First-principles data

[hybrid DFT (HSE06)] cubic yttria [Ia-3], (Al_Y–H_i) defect complex, charge +2, spin 1/2, on the Y site with 6 O at a mean 2.28 Å, about C1 symmetry, nucleus: Y with 6 O at 2.19 to 2.41 Å, 2.32 Å from the atom with the most spin (remark: the isotropic part lacks core polarization): isotropic part of the ⁸⁹Y hyperfine tensor = 5.43 MHz, anisotropic ⁸⁹Y hyperfine parameter b (A∥ = a + 2b) = 0.22 MHz